Computed values

Q: What does DFT-LDA give for Y,F-codoped t-Hf0.5Zr0.5O2 (P42/nmc) with 6.25% Y on the cation sublattice and 3.12% F on the anion sublattice (cell and ions relaxed to zero stress, single Hf15Zr15Y2O62F2 SQS cell) (remark: the same calculation in r2SCAN+rVV10 missed its lab check)?
A: The mean static dielectric constant at fixed strain is 41.7, the lowest principal clamped static permittivity ε^S is 20.9, the intermediate principal component of the static permittivity tensor (clamped) is 49.3 and the largest principal static dielectric constant at fixed strain is 54.8.

Task: estimate the GGA-PBEsol result for a (100)-oriented TiO2/SnO2 superlattice in the rutile structure (2 and 1 cation planes in turn, stress-free, space group Pnn2, the ideal rutile cell's axes, single domain at 0 K and fixed strain) (remark: the same calculation in r2SCAN+rVV10 missed its lab check; the rutile cell can't hold a distortion that may lower it; functionals disagree on how polar it is; the cell is polar, so this may be a frozen ferroelectric's response; undoped rutile TiO2 comes out much too soft).
Answer: isotropic average of the static dielectric tensor 53.0, static dielectric constant along the stacking direction 31.2, a-axis static dielectric constant 31.2, static relative permittivity along the b axis 41.2 and static relative permittivity along the c axis 86.6